First-principles data

r²SCAN with HSE06 band edges run on Co₂Si contact on ZnO(0001) (remark: this method failed its lab check) finished: barrier height Φ_Bn = -0.50 eV, barrier height Φ_Bp = 2.99 eV
r²SCAN+rVV10 with HSE06 band edges run on Zn(0001) bonded to zinc blende-structured BP(110) finished: barrier height Φ_Bn = 1.15 eV